Calculated properties

Formula; Symmetry; Method; Result
PbPt2Ti2Si; No. 160; PBE0; calculated minimum vertical band gap 2.147 eV
WTaS2Se2; No. 156; rVV10; lowest zone-center optical phonon frequency (negative if imaginary) 19.16 cm-1
CdRbP; No. 194; PBEsol+D3(BJ); E_form -0.32 eV per atom
Cu2NiMn; No. 119; MACE-MPA-0 (machine-learned potential); bulk modulus B 144 GPa